## complexation equilibrium [Co(H2O)6]²⁺ + C2H3N4⁻ ⇌ [Co(C2H3N4)(H2O)5]⁺ + H2O in water, ligand, in any protonation state: 3-amino-1,2,4-triazole
PBE0-D3(BJ)/SMD//B3LYP-D4 with 12 explicit outer waters results
remark: the same calculation in ωB97M-V/SMD missed its lab check; the method's mean absolute error on like measurements is 2.2 log units
log10 of the binding constant at 25 °C: 8.2

## Ge3≡Ge• dangling bond near the GeO2/Ge(001) interface, interface 1, 0.8 Å on the Ge side, Fermi level at the Ge valence-band top, referenced to H2 molecules
HSE06 hybrid DFT results
remark: one site in one model; not checked against measurements
formation energy from the H-passivated site (charge +1): 1.16 eV
formation energy from the H-passivated site (charge 0): 0.77 eV
formation energy from the H-passivated site (charge -1): 0.83 eV

## NiCp adsorbed on Si-terminated NiSi2(111)
rev-vdW-DF2 results
remark: this method missed its lab check
formation energy (against Ni(s), CH4(g) and H2(g)): 4.63 eV

## a free-standing (101) film of 4 cation layers cut from anatase (I41/amd) TiO2, 2×1 cell, with 2 × (O replaced by NH) on each face per 39 Å² cell
LDA on r2SCAN+rVV10 geometries results
remark: not checked against measurements
surface energy (mean of both faces, relative to the crystal and free NH3 and H2O at 0 K): 1.48 J/m2
energy change from the bare film (per O replaced by NH, taking up NH3 and giving off H2O, negative if favorable): 0.841 eV

## a-InGaZnO (In:Ga:Zn = 1:3:6), Zn atom (bonded to 5 O; 3.75 Å from the defect) at an O vacancy holding two H (charge +2; as one H on metal and a hydroxyl; the missing O was bonded to 1 Ga and 3 Zn; nearest metals Ga at 1.7 Å, Zn at 2.0 Å, Zn at 2.1 Å, Zn at 2.4 Å and Ga at 3.3 Å)
LAK on r2SCAN geometries results
remark: such values missed their lab check; a learned potential made the glass; includes a lasting rearrangement of the glass
quadrupole coupling C_Q of ⁶⁷Zn: 24.2 MHz

## monoclinic HfO2, point defect Hf_i, charge +1, spin 1/2, about C1 symmetry, nucleus: Hf with 7 O at 2.11 to 2.47 Å and 2 Hf at 2.56 to 2.72 Å, part of the defect and with the most spin
PBEsol on HSE06 geometries results
net spin on the atom (in its Voronoi cell): 0.318 electrons

## atomic F adsorbed on α-quartz SiO2(0001) with 9.7 F per nm², coverage 0.70 per nm²
r2SCAN+rVV10 results
remark: a bond of the surface opens
net Bader charge on the adsorbate: -0.85 e
vacuum level shift on adsorption: 0.02 eV
magnitude of the adsorbate's Hirshfeld spin moment: 0.00 μB

## gas-phase ion-pair formation e⁻ + MoCpCl(CO) → MoCl(CO)⁺ + Cp⁻ + e⁻
r2SCAN-D4//ωB97X-D3(BJ) results
remark: not checked against measurements
thermochemical threshold energy at 0 K: 10.16 eV

## Ag (single atom) / free-standing 1L h-BN with one V_N, at the transition state for crossing the sheet
r2SCAN+rVV10 results
height above the sheet's mid-plane: 1.21 Å
Bader charge of Ag: -0.01 e
Hirshfeld moment of Ag: 0.00 μB
net spin moment: 0 μB
shortest Ag-B distance: 2.00 Å
deformation energy of the sheet: 5.90 eV

## free pair of neutral helium and cadmium atoms, vs. Ecm, classical scattering on the repulsive part of V(r), lowest state found
scalar-relativistic PBE0 results
remark: not checked against measurements
momentum-transfer cross section (at 100 eV): 1.68 Å²
momentum-transfer cross section (at 300 eV): 0.831 Å²
momentum-transfer cross section (at 1000 eV): 0.347 Å²
momentum-transfer cross section (at 3000 eV): 0.127 Å²

## Si-C bond-breaking step in the wet etch of SiF3-CH3 (low-k organosilicate glass cluster model) by aqueous F⁻ with NH4⁺, associative route in 1 M pre-associated etchant with 3 extra explicit solvent waters
PBE0-D3(BJ)/SMD//B3LYP-D4 results
remark: this method missed its lab check
Gibbs energy of the product complex relative to the separated reactants (25 °C): -91.4 kJ/mol

## Rh (space group Fm-3m), uniaxial strain ⊥ (100), zero transverse strain
r2SCAN meta-GGA results
remark: run without spin, though a magnetic state lies lower at the highest stress
volume change (at 1.2% tensile strain): 1.2 %
volume change (at 3% tensile strain): 3.0 %
volume change (at 6% tensile strain): 6.0 %
volume change (at 9% tensile strain): 9.0 %